First-principles data

According to HSE, a vacant aluminum site in theta-Al2O3 (C2/m) (charge 0, spin 3/2, on the Al site with 4 O at a mean 1.77 Å, about C2 symmetry, nucleus: Al with 4 O at 1.75 to 1.79 Å, 3.4 Å from the atom with the most spin, mean of 2 alike) (remark: the ground state is unsure; the isotropic part lacks core polarization) has a ²⁷Al principal hyperfine constant A_ii (smallest in magnitude) of -4.79 MHz, an aluminum-27 A-tensor principal value ranked second by magnitude of -5.22 MHz and an aluminum-27 A-tensor principal value with the largest magnitude of -5.71 MHz.
At the HSE level, a carbon dopant on a nitrogen site in AlN (charge 0, spin 1/2, about Cs symmetry, nucleus: Al with 4 N at 1.89 to 1.92 Å, 4.79 Å from the atom with the most spin) (remark: the isotropic part lacks core polarization) shows a ²⁷Al principal hyperfine constant A_ii (smallest in magnitude) of 3.88 MHz, an aluminum-27 A-tensor principal value ranked second by magnitude of 4.05 MHz and an aluminum-27 A-tensor principal value with the largest magnitude of 8.30 MHz.